DFT-LDA gives Cs2LiAlCl6 (Fm-3m) (remark: doubtful: it includes the strain energy of another functional's geometry) an energy of formation of -2.03 eV/atom.
r2SCAN+SOC gives YPtAu2 (I4/mmm) (remark: doubtful: it includes the strain energy of another functional's geometry) an energy of formation of -0.81 eV/atom.
SG4 predicts that rhombohedral Al1 Li1 Y4 Zn2 (R-3m) has an energy of formation of -0.26 eV/atom.
rev-vdW-DF2 predicts that orthorhombic N1 Sc2 Ti1 (Immm) has an energy of formation of -1.03 eV/atom.
MS1 predicts that cubic Mg4 P6 S1 Sb12 (I-43m) has an energy of formation of 0.20 eV/atom.
r2SCAN+D3(BJ) gives tetragonal In2 Mg1 S4 (P-42m) an energy of formation of -1.07 eV/atom.
optB88-vdW predicts that monoclinic Hf2 Se1 Te5 Zr1 (Cm) has an energy of formation of -1.00 eV/atom.
GAM predicts that trigonal Ca2 S3 Sr1 (P-3m1) has an energy of formation of -1.82 eV/atom.
r²SCAN predicts that cubic C4 Hf1 Nb3 (Pm-3m) has an energy of formation of -0.81 eV/atom.
r²SCAN gives monoclinic Ga5 Sc4 Si3 (Cm) an energy of formation of -0.45 eV/atom.
r²SCAN gives trigonal K1 S2 Sc1 (P-3m1) an energy of formation of -2.01 eV/atom.
rev-vdW-DF2 predicts that orthorhombic Cu1 Ru1 Zn1 Zr1 (Pmmm) has an energy of formation of -0.23 eV/atom.
HSE gives tetragonal ordered Ba0.5Ca0.5Mg3La2 (I4/mmm) an energy of formation of -0.13 eV/atom.
PBEsol+D3(BJ) gives CsMg4P2As (P4/mmm) an energy of formation of -0.65 eV/atom.
HSE gives trigonal S1 Se5 Ti2 Zr1 (P3m1) (remark: doubtful: it includes the strain energy of another functional's geometry) an energy of formation of -1.39 eV/atom.
GGA-PBEsol predicts that tetragonal Al4 Hf1 Pt5 (P4/mmm) has an energy of formation of -0.97 eV/atom.